[r2SCAN] amorphous InGaZnO_x (In/Ga/Zn molar ratio 2/1/2), O atom (bonded to 2 In and 1 Zn at 1.91 to 2.22 Å), defect-free, quenched sample 1 (remark: such values missed their lab check; a learned potential made the glass): ¹⁷O quadrupolar coupling constant C_Q = 3.12 MHz, η (EFG) = 0.64
[LAK on r2SCAN geometries] amorphous InGaZnO_x (In/Ga/Zn molar ratio 3/2/1), O atom (bonded to 2 In and 1 Ga; to 3 In and 1 Ga without the defect; 3.12 Å from the defect) at an O vacancy (charge 0; the missing O was bonded to 3 In and 1 Ga; nearest metals In at 1.4 Å, Ga at 2.1 Å, In at 2.3 Å, In at 2.6 Å and Zn at 3.3 Å) (remark: such values missed their lab check; a learned potential made the glass; it may ionize in a larger cell): ¹⁷O quadrupolar coupling constant C_Q = 2.97 MHz
[HSE06 on r2SCAN geometries] amorphous In-Zn oxide (In:Zn = 1:2), O atom (bonded to 2 In and 2 Zn at 1.98 to 2.18 Å), defect-free, quenched sample 2 (remark: such values missed their lab check; a learned potential made the glass): ¹⁷O quadrupolar coupling constant C_Q = 3.21 MHz
[LAK on r2SCAN geometries] amorphous InGaZnO4 quenched at 270 K/ps, O atom (bonded to 2 In and 1 Ga; to 2 In, 1 Ga and 1 Zn without the defect; 2.10 Å from the defect) at interstitial H (charge +1; as a hydroxyl; nearest metals Zn at 2.5 Å, Ga at 2.6 Å, In at 2.6 Å, Zn at 2.9 Å and In at 3.1 Å) (remark: such values missed their lab check; a learned potential made the glass): ¹⁷O quadrupolar coupling constant C_Q = 3.62 MHz
[HSE06 on r2SCAN geometries] amorphous InGaZnO_x (In/Ga/Zn molar ratio 10/1/1), O atom (bonded to 4 In; 3.29 Å from the defect) at an O vacancy (charge 0; the missing O was bonded to 4 In; nearest metals In at 1.9 Å, In at 2.1 Å, In at 2.3 Å, In at 2.3 Å and In at 3.4 Å) (remark: such values missed their lab check; a learned potential made the glass): ¹⁷O quadrupolar coupling constant C_Q = -1.63 MHz
[r2SCAN] amorphous InGaZnO_x (In/Ga/Zn molar ratio 4/1/1), O atom (bonded to 2 In and 1 Ga; 3.20 Å from the defect) at interstitial H (charge -1; as H on metal; nearest metals In at 1.9 Å, In at 2.0 Å, Ga at 2.8 Å, In at 3.0 Å and In at 3.1 Å) (remark: such values missed their lab check; a learned potential made the glass; usually not the lowest form at this charge): ¹⁷O quadrupolar coupling constant C_Q = 5.21 MHz, η (EFG) = 0.07
[HSE06 on r2SCAN geometries] amorphous InGaZnO_x (In/Ga/Zn molar ratio 2/2/1), O atom (bonded to 2 In and 1 Ga; 3.73 Å from the defect) at interstitial H (charge -1; as a hydroxyl; nearest metals Ga at 2.3 Å, In at 2.7 Å, Ga at 2.9 Å, In at 2.9 Å and Ga at 2.9 Å) (remark: such values missed their lab check; a learned potential made the glass; metals trap two of the electrons, and in HSE06 such forms are almost never as stable as charge +1): ¹⁷O quadrupolar coupling constant C_Q = 4.72 MHz
[HSE06 on r2SCAN geometries] amorphous In2O3, O atom (bonded to 5 In at 2.17 to 2.53 Å), defect-free, quenched sample 4 (remark: such values missed their lab check; a learned potential made the glass): ¹⁷O quadrupolar coupling constant C_Q = 2.37 MHz